With hybrid DFT (HSE06), we obtain for N on O's site next to interstitial H in MgO [Fm-3m] (charge +1, spin 1/2, about Cs symmetry, nucleus: H with 1 N at 1.02 Å and 3 Mg at 1.89 to 1.94 Å, part of the defect, 1.02 Å from the atom with the most spin) a smallest-magnitude principal value of the ¹H hyperfine tensor of 4.01 MHz, a middle principal ¹H HFC value by magnitude of -47.4 MHz and a largest-magnitude eigenvalue of A(¹H) of -89.6 MHz.
With hybrid DFT (HSE06), we obtain for a defect pair of Al incorporated on the Zr sublattice and interstitial H in ordered Hf0.5Zr0.5O2 [Pc] (polar orthorhombic phase, Hf and Zr in alternate (001) planes, charge -1, spin 1/2, about C1 symmetry, nucleus: H with 1 O at 0.98 Å and 1 Hf at 2.40 Å, part of the defect, 2.73 Å from the atom with the most spin) (remark: this charge is never the stable one) a smallest-magnitude principal value of the ¹H hyperfine tensor of 15.0 MHz, a middle principal ¹H HFC value by magnitude of 16.3 MHz and a largest-magnitude eigenvalue of A(¹H) of 21.8 MHz.